First-principles data

Crystal & Case & Theory & Remark & Average anion displacement relative to the cations [Å] & Z* of an anion averaged over its travel [e] \\
\hline
wurtzite GaN with Li on 4.17% of the cation sites and Zr on 8.33% of the cation sites & stress-free, one quasi-random Ga42Zr4Li2N48 cell, uniform polarization reversal through the layered hexagonal structure & r2SCAN+rVV10 & - & 1.260 & -2.97 \\
Si-doped polar orthorhombic Hf$_{0.5}$Zr$_{0.5}$O$_2$ (Pca2₁) with Si on 6.25% of cation sites & zero stress, single Hf$_{15}$Zr$_{15}$Si$_2$O$_{64}$ SQS, homogeneous polarization switching via the tetragonal phase & r2SCAN+rVV10 & the tetragonal structure is distorted & 0.449 & -1.95 \\
lanthanum-doped Hf$_{0.5}$Zr$_{0.5}$O$_2$ in the polar Pca2_1 phase, La on 6.25% of cation sites with compensating V_O on 1.56% of O sites & (001) epitaxial film, biaxial strain of -2%, alloy modelled by one Hf$_{15}$Zr$_{15}$La$_2$O$_{63}$ SQS, spatially uniform switching via a tetragonal structure & r2SCAN+rVV10 & the tetragonal structure is distorted & 0.536 & -2.04 \\
calcium-doped HfO$_2$ in the polar Pca2_1 phase, Ca on 3.12% of cation sites with compensating V_O on 1.56% of O sites & (001) epitaxial film, biaxial strain of -2%, alloy modelled by one Hf$_{31}$CaO$_{63}$ SQS, spatially uniform switching via a tetragonal structure & r2SCAN+rVV10 & - & 0.560 & -2.02 \\